Ag2Cu7(11-20) (P-31m), 9.1 Å slab by r2SCAN+D3(BJ)-ATM (remark: doubtful: it includes the strain energy of another functional's geometry) → surface formation energy 1.64 J/m^2
Y2SSeH2(11-20) (P-3m1), 7.5 Å slab by WC (remark: doubtful: it includes the strain energy of another functional's geometry) → surface formation energy 1.12 J/m^2
Pt6Ni5P (Immm), (001) surface, 17.2 Å film by r2SCAN+rVV10 (remark: doubtful: it includes the strain energy of another functional's geometry) → surface formation energy 2.44 J/m^2
Co4Al5Si(010) (C2/m), 7.9 Å slab by PBEsol → surface formation energy 2.02 J/m^2
MgLa2O4(110) (Cmce), 10.0 Å slab by PBEsol → surface formation energy 1.29 J/m^2
LaTiPt2Zn(100) (I-4m2), 8.1 Å slab by PBEsol → surface formation energy 1.49 J/m^2
PtNi6Zn2(100) (C2/m), 15.1 Å slab by r2SCAN → surface formation energy 1.92 J/m^2
PdNiCu4(101) (P4/mmm), 10.2 Å slab by BEEF-vdW (remark: doubtful: it includes the strain energy of another functional's geometry) → surface formation energy 1.62 J/m^2
Nb2W5 (R-3m), (0001) surface, 6.4 Å film by r2SCAN → surface formation energy 3.77 J/m^2
Ba2PtSi(010) (Amm2), 7.5 Å slab by SG4 (remark: doubtful: it includes the strain energy of another functional's geometry) → surface formation energy 0.76 J/m^2
KRuO3(10-11) (R-3m), 4.5 Å slab by SevenNet-l3i5 (machine-learned potential) → surface formation energy 0.20 J/m^2
LaRu2Si2N(100) (I4/mmm), 8.1 Å slab by SCAN+rVV10 (remark: doubtful: it includes the strain energy of another functional's geometry) → surface formation energy 2.26 J/m^2
Hf2PdCu(110) (P4/mmm), 4.6 Å slab by r2SCAN → surface formation energy 1.81 J/m^2
InCrO2 (R-3m), (11-20) surface, 4.5 Å film by r2SCAN → surface formation energy 1.77 J/m^2
CaBiO2Cl(010) (P21/m), 6.1 Å slab by LDA (remark: doubtful: it includes the strain energy of another functional's geometry) → surface formation energy 0.74 J/m^2
VRu2Zn(110) (Fm-3m), 4.2 Å slab by HSE06 (remark: doubtful: it includes the strain energy of another functional's geometry) → surface formation energy 2.40 J/m^2
Sr3RhIn3Sn2(10-10) (P-62m), 13.3 Å slab by SevenNet-l3i5 (machine-learned potential) → surface formation energy 0.41 J/m^2
CaCu3(11-20) (R-3m), 4.1 Å slab by r2SCAN → surface formation energy 1.14 J/m^2
FeRh4Si2(10-11) (R-3m), 10.4 Å slab by rMS-RPBEl (remark: doubtful: it includes the strain energy of another functional's geometry) → surface formation energy 2.19 J/m^2
WTiO4(110) (I41md), 7.1 Å slab by r2SCAN → surface formation energy 1.07 J/m^2
Sc2AgGa2(100) (P4/mbm), 6.7 Å slab by r2SCAN → surface formation energy 1.59 J/m^2
Rb5H3Cl2 (C2/m), (100) surface, 6.2 Å film by PET-OMAD-S (machine-learned potential) → surface formation energy 0.29 J/m^2
TiAu3Zn2 (P4/mmm), (110) surface, 8.6 Å film by PBEsol → surface formation energy 1.28 J/m^2
LiBaP(11-20) (P63/mmc), 11.2 Å slab by PBEsol+D3(BJ) (remark: doubtful: it includes the strain energy of another functional's geometry) → surface formation energy 1.07 J/m^2
YPtNi(10-10) (P-62m), 5.9 Å slab by r2SCAN → surface formation energy 1.73 J/m^2
Bi3SbTe6(010) (P21/m), 4.3 Å slab by LDA (remark: doubtful: it includes the strain energy of another functional's geometry) → surface formation energy 0.33 J/m^2
YScPd (Pnma), (001) surface, 16.6 Å film by MS1 (remark: doubtful: it includes the strain energy of another functional's geometry) → surface formation energy 1.22 J/m^2
LaAuAs (P63/mmc), (11-20) surface, 6.6 Å film by vdW-DF (remark: doubtful: it includes the strain energy of another functional's geometry) → surface formation energy 0.69 J/m^2
Ca2CdO3(10-10) (P-3m1), 11.7 Å slab by PBEsol → surface formation energy 1.81 J/m^2
MgRh4Zn3(11-20) (R-3m), 8.5 Å slab by HSE06 (remark: doubtful: it includes the strain energy of another functional's geometry) → surface formation energy 1.77 J/m^2
CrRh2 (Cmcm), (010) surface, 20.5 Å film by LDA → surface formation energy 3.43 J/m^2
V8Ni (I4/mmm), (100) surface, 8.7 Å film by MACE-MPA-0 (machine-learned potential) → surface formation energy 2.89 J/m^2